Calculated properties

trigonal MnRhBi₂ (space group P3̄m1, no. 164) by r2SCAN+rVV10 => mass density 10.71 g/cm³, E_coh per atom 3.77 eV/atom, D(EF) 0.391 per eV per atom
rhombohedral HgHfF₆ (space group R3̄, no. 148) by HSE06 => theoretical energy band gap 5.60 eV
orthorhombic CoIn₂ (space group Fddd, no. 70), no spin by PBE => modulus of elasticity in shear 28 GPa, Young's modulus 76 GPa
rhombohedral Li₄NbSe₂Cl₃ (space group R3m, no. 160) by HSE06+D3 => formation energy -1.77 eV/atom
tetragonal Ca₃La₃Sb₄ (space group P4/nmm, no. 129) by r2SCAN => magnetic moment 0.01 μ_B/atom
monoclinic Li₃AgC₄ (space group C2/m, no. 12) by r2SCAN => theoretical energy band gap 2.74 eV
Ni3SnBiS2 (space group R-3m) by r2SCAN => formation energy -0.34 eV/atom
Tl2PtI6 (space group P21/c) by r2SCAN+rVV10 => volume 36.0 Å³/atom
tetragonal Co₅N (space group I4/m, no. 87), double counting: fixed, kelvin: 600 by PBEsol+DMFT at 600 K with a fixed double counting => magnetic-ion contribution to the states at the poorer edge of the DMFT gap (0 if there is no gap or a wide band sets it) 0.0 %, DMFT lasting moment m averaged over the Co sites 0.7 μ_B
orthorhombic Cs₅AgTe₂Se (space group Cccm, no. 66) by r2SCAN => magnetic moment 0.00 μ_B/atom
orthorhombic YMnGa (space group Amm2, no. 38) by r2SCAN => volume 20.6 Å³/atom
cubic Rb₃SbS₄ (space group I4̄3m, no. 217) by r2SCAN => mass density 3.21 g/cm³, signed distance to the hull of all other phases (positive above) 24 meV atom⁻¹, E_coh per atom 3.13 eV/atom
rhombohedral AcAgO₂ (space group R3̄m, no. 166) by G₀W₀@r2SCAN => min. Eg^dir (G0W0, r2SCAN start) 4.32 eV, minimum direct gap minus fundamental gap from G0W0 on top of r2SCAN 0.06 eV
trigonal BaMg₂Bi₂ (space group P3̄m1, no. 164) by PBE => mass density 5.75 g/cm³, signed distance to the hull of all other phases (positive above) -106 meV atom⁻¹, E_coh per atom 2.62 eV/atom; vs experiment: density = 5.95 g/cm³ (Al2CaSi2 type, X-ray density)
cubic CrSbS (space group P2₁3, no. 198) by r2SCAN => largest atomic magnetic moment 2.92 μ_B, magnetic polarization J 0.58 T, energetic preference for ferromagnetism over the lowest-lying alternative ordering 37 meV per magnetic atom
tetragonal LaAu₂InSi (space group I4mm, no. 107) by r2SCAN => modulus of elasticity in shear 33 GPa, Young's modulus 89 GPa